When MnFeSiO4 in Cmc21, no. 36 is calculated with HSE06, the average volume per atom is 10.6 Å³ per atom.
When Y3RuAl3Ge2 in P-62m, no. 189 is calculated with PBE, the average volume per atom is 20.0 Å³ per atom.
When CoZnGa2 in P42nm, no. 102 is calculated with PBE, the average volume per atom is 15.9 Å³ per atom.
When Cs2Te2 in Pbam, no. 55 is calculated with r²SCAN+rVV10, the average volume per atom is 43.8 Å³ per atom.
When Li15Al2Si3 in R3m, no. 160 is calculated with PBE, the average volume per atom is 15.3 Å³ per atom.
We ran r2SCAN on LiLuW2O8 in I-4, no. 82 and found that its average volume per atom is 11.9 Å³ per atom.
We ran PBE on Sc2FeCo3P2 in Amm2 and found that its average volume per atom is 13.5 Å³ per atom.
We ran r²SCAN+rVV10 on Na2PtPb in P63/mmc and found that its average volume per atom is 22.6 Å³ per atom.